Computed values

r²SCAN+SOC gives PtSe$_4$Sn [No. 12] a D(E) averaged from about 0.2 eV below to about 0.2 eV above E$_F$ of 0.074 states/eV per atom.

PBE gives neutral antisite tungsten on the molybdenum sublattice in MoP$_3$TaW [No. 38] (supercell size: 30 atoms) a D(E) averaged from about 0.4 eV below to about 0.4 eV above E$_F$ of 0.406 states/eV per atom.

PBE predicts that the (110) surface of HfPtSi [Pnma] (5.0 Å film) has a workfunction of 4.5 eV.

HSE06@PBE predicts that Ga$_5$InN$_6$ [No. 146] has a calculated bandgap of 2.6 eV.

r2SCAN gives the As$_2$K$_2$Pd(100) surface [No. 63] (13.2-Å-thick slab) an electron affinity (EA) of 2.1 eV.

rev-vdW-DF2 gives InGaC3N6 [R3c] an orientationally averaged effective hole mass (harmonic average) of 1.948 m0.

Measurements on undoped Si3N4 (amorphous) find a band gap of 5.0 eV (stoichiometric). HSE06 gives a carbon dopant on a nitrogen site (site 2 of 2) in beta-silicon nitride (x_C = 12.5%) a calculated maximum bandgap in the neighbourhood of the Fermi energy of 2.122 eV and a calculated ε(lowest unoccupied) − ε(highest occupied) of 0.000 eV.

PBEsol predicts that the AlInP$_2$(100) surface [No. 31] (6.0-Å-thick slab) has a VBM depth below vacuum of 5.5 eV.

HSEsol predicts that CrN$_3$Ti$_2$ [No. 71] has a largest single-site spin moment (m$_{max}$) of 2.231 μ_B.

EAM (force field) predicts that the ruthenium metal(001) surface [No. 225] (13.2-Å-thick slab) has a surface energy per unit area of 2.9 J/m^2.

SevenNet-0 (machine-learned potential) gives a neutral Cs interstitial in CsOs2O6 [Fd-3m] (36-atom cell, from the pure elements) (remark: doubtful) a ΔE$_f$ of -0.3 eV.

LAK predicts that a neutral germanium vacancy in GeO$_4$Ti [No. 113] (vs. pure elements, 24 atoms/cell) (remark: doubtful: it includes the strain energy of another functional's geometry) has a ΔE$_f$ of 11.4 eV.

rVV10 predicts that a freestanding sheet of BrFeMnP [No. 25] (1 ML) (remark: doubtful) has a workfunction of 5.4 eV.

PBE predicts that the Al$_4$CuPt(100) surface [No. 97] (6.1-Å-thick slab) has a mean nearest-neighbour distance of 2.518 Å, a separation of the film's two opposite outermost atomic planes of 4.899 Å and a closest atom–atom distance of 2.503 Å.

PBEsol gives the CdHgS$_2$(11$\bar{2}$0) surface [No. 160] (6.2-Å-thick slab) a VBM depth below vacuum of 5.7 eV.

PBEsol+D3(BJ) gives the calcium iodide(001) surface [No. 58] (11.4-Å-thick slab) a VBM depth below vacuum of 5.8 eV.